HSE06 on r2SCAN+rVV10 geometries predicts that HfO₂ in the tetragonal P42/nmc structure with Ca replacing 9.38% of the cations, charge-balanced by vacancies on 4.69% of the O sites (fully relaxed Hf₂₉Ca₃O₆₁ supercell, one special quasi-random structure) (remark: the same calculation in r2SCAN+rVV10 missed its lab check; the polar phase is strongly distorted; a more distorted form of the stress-free polar phase is lower; the tetragonal cell is distorted, and is tetragonal only on average; nearer to cubic than to tetragonal) has a relative energy with respect to the ferroelectric Pca2_1 phase of -51.5 meV per formula unit.